First-principles data

Pt3AuAl8 [Pm-3m]; r2SCAN (remark: doubtful); ΔH_mix relative to AuAl₂ (Fm3̄m) and PtAl₂ (Fm3̄m) -2.355 meV atom⁻¹
PtAuAl4 [P4/mmm]; PET-MAD-S 1.6 (machine-learned potential) (remark: doubtful: the cell and its end members may not have kept one structure); ΔH_mix relative to AuAl₂ (Fm3̄m) and PtAl₂ (Fm3̄m) -3.043 meV atom⁻¹